Compound & Space group & System & Functional & Result \\
\hline
α-strontium metasilicate(111̄) & - & outermost layer half a layer of O, subsurface SiO, half a layer of O and Sr & DFT (r2SCAN) & outward displacement of the outermost O atoms relative to the slab centre -0.16 angstrom \\
Al₂TiO₅ (aluminum titanate) & Cmc2₁ & (100) face, outermost layer Al₂TiO₅, subsurface Al₂TiO₅ & DFT (r2SCAN) & outward displacement of the outermost Al atoms relative to the slab centre -0.15 angstrom; outward displacement of the outermost Ti atoms relative to the slab centre -0.03 angstrom \\
chalcopyrite zinc germanium nitride(110) & - & outermost layer N, subsurface ZnGe & DFT (r2SCAN) & outward displacement of the outermost N atoms relative to the slab centre 0.09 angstrom \\
CaLiSb(001) & Pnma & outermost layer Ca, subsurface Sb & DFT (r2SCAN) & outward displacement of the outermost Ca atoms relative to the slab centre -0.29 angstrom \\
CuPtNiSc(111) & Pmmm & outermost layer CuPtNiSc, subsurface CuPtNiSc & DFT (r2SCAN) & outward displacement of the outermost Sc atoms relative to the slab centre 0.10 angstrom; outward displacement of the outermost Pt atoms relative to the slab centre -0.05 angstrom; outward displacement of the outermost Ni atoms relative to the slab centre -0.14 angstrom; outward displacement of the outermost Cu atoms relative to the slab centre -0.06 angstrom \\
Zn₂AgSc₃(101) & P4/mmm & outermost layer ScZn, subsurface ScAg & DFT (r2SCAN) & outward displacement of the outermost Sc atoms relative to the slab centre -0.15 angstrom; outward displacement of the outermost Zn atoms relative to the slab centre -0.10 angstrom \\
TeO₂ (tellurium dioxide) & C2/c & (110) face, outermost layer O, subsurface Te & r2SCAN+rVV10 & outward displacement of the outermost O atoms relative to the slab centre 0.06 angstrom \\
Nb3AsTe3 & P63/m & (10-10) surface, ending in Te over Nb & DFT (r2SCAN) & outward displacement of the outermost Te atoms relative to the slab centre 0.16 angstrom \\
VMnCuO₄(010) & Cmcm & outermost layer half a layer of O, subsurface Cu, V, 2 O, 2 Mn, 2 O, V, Cu and 4 O & r2SCAN+U & outward displacement of the outermost O atoms relative to the slab centre 0.01 angstrom \\
Al₄Ag₈La(110) & I4/mmm & outermost layer half a layer of Al, subsurface 2 Ag & DFT (r2SCAN) & outward displacement of the outermost Al atoms relative to the slab centre -0.03 angstrom \\
CaSi2O5 & P-1 & (011) surface, ending in Si over O & DFT (r2SCAN) & outward displacement of the outermost Si atoms relative to the slab centre -1.46 angstrom \\
InAgTeSe(010) & Cc & outermost layer Ag, subsurface InTeSe & r2SCAN+rVV10 & outward displacement of the outermost Ag atoms relative to the slab centre -0.83 angstrom \\
V3Sn & Cmcm & (110) surface, ending in Sn over V & DFT (r2SCAN) & outward displacement of the outermost Sn atoms relative to the slab centre 0.10 angstrom \\
NbGe2 & P6222 & (0001) surface, ending in NbGe2 over NbGe2 & DFT (r2SCAN) & outward displacement of the outermost Nb atoms relative to the slab centre -0.10 angstrom; outward displacement of the outermost Ge atoms relative to the slab centre 0.17 angstrom \\
Al₂Zn₉Ca₃(100) & Immm & outermost layer Al2Zn9Ca3, subsurface Al2Zn9Ca3 & DFT (r2SCAN) & outward displacement of the outermost Al atoms relative to the slab centre -0.06 angstrom \\
CsCl-type MnV(110) & - & outermost layer MnV, subsurface MnV & DFT (r2SCAN) & outward displacement of the outermost V atoms relative to the slab centre 0.12 angstrom; outward displacement of the outermost Mn atoms relative to the slab centre -0.07 angstrom \\
Mg₂BaSb₂(0001) & P3̄m1 & outermost layer Mg, subsurface Sb & r2SCAN+rVV10 & outward displacement of the outermost Mg atoms relative to the slab centre -0.23 angstrom \\
CuBa₂F₆(001) & Cmce & outermost layer half a layer of F, subsurface F & DFT (r2SCAN) & outward displacement of the outermost F atoms relative to the slab centre -0.08 angstrom \\
Sr3Hg2 & P4/mbm & (110) surface, ending in half a plane of Sr over Sr & DFT (r2SCAN) & outward displacement of the outermost Sr atoms relative to the slab centre -0.03 angstrom \\
NiZr₅Sb₃(0001) & P6₃/mcm & outermost layer half a layer of Zr₂Ni, subsurface Zr₃Sb₃ & DFT (r2SCAN) & outward displacement of the outermost Zr atoms relative to the slab centre -0.16 angstrom; outward displacement of the outermost Ni atoms relative to the slab centre -0.49 angstrom \\
RhPd₂Te₄(100) & C2/m & outermost layer Pd, subsurface Te & DFT (r2SCAN) & outward displacement of the outermost Pd atoms relative to the slab centre -2.41 angstrom \\
blue gold (In₂Au) & - & (100) face, outermost layer half a layer of Au, subsurface 2 In & DFT (r2SCAN) & outward displacement of the outermost Au atoms relative to the slab centre -0.63 angstrom \\
diopside (calcium magnesium metasilicate) & - & (110) face, outermost layer O, subsurface Mg & DFT (r2SCAN) & outward displacement of the outermost O atoms relative to the slab centre 0.04 angstrom \\
CaNi₂O₅(021) & Pmmn & outermost layer 2 O, subsurface O & DFT (r2SCAN) & outward displacement of the outermost O atoms relative to the slab centre 0.00 angstrom \\
K₄SnO₄ (potassium orthostannate) & P1̄ & (101) face, outermost layer K, subsurface K and O & DFT (r2SCAN) & outward displacement of the outermost K atoms relative to the slab centre -0.08 angstrom \\
Sn₂Cu₂La₃(001) & Immm & outermost layer La, subsurface Sn & DFT (r2SCAN) & outward displacement of the outermost La atoms relative to the slab centre -0.15 angstrom \\
Ti₃Ba₄O₁₀(001) & I4/mmm & outermost layer BaO, subsurface TiO₂ & DFT (r2SCAN) & outward displacement of the outermost Ba atoms relative to the slab centre -0.01 angstrom; outward displacement of the outermost O atoms relative to the slab centre -0.02 angstrom \\
GaZn₃Ca₂(010) & Cm & outermost layer GaZn3Ca2, subsurface GaZn3Ca2 & DFT (r2SCAN) & outward displacement of the outermost Ca atoms relative to the slab centre 0.04 angstrom; outward displacement of the outermost Zn atoms relative to the slab centre -0.03 angstrom; outward displacement of the outermost Ga atoms relative to the slab centre 0.08 angstrom \\
Ba3Al2Ge2 & Immm & (011) surface, ending in half a plane of Ba over Ba and Ge & DFT (r2SCAN) & outward displacement of the outermost Ba atoms relative to the slab centre -0.20 angstrom \\
Bi₃Ca₅O(101) & I4/mcm & outermost layer half a layer of Ca, subsurface Bi & r2SCAN+rVV10 & outward displacement of the outermost Ca atoms relative to the slab centre -0.39 angstrom \\
CaFe₂As₂ (Ca122) & I4/mmm & (001) face, outermost layer half a layer of Ca, subsurface As & DFT (r2SCAN) & outward displacement of the outermost Ca atoms relative to the slab centre -0.64 angstrom \\
CaSr₂Ba(110) & Fm3̄m & outermost layer CaSr2Ba, subsurface CaSr2Ba & DFT (r2SCAN) & outward displacement of the outermost Ba atoms relative to the slab centre 0.03 angstrom; outward displacement of the outermost Sr atoms relative to the slab centre -0.11 angstrom; outward displacement of the outermost Ca atoms relative to the slab centre -0.28 angstrom \\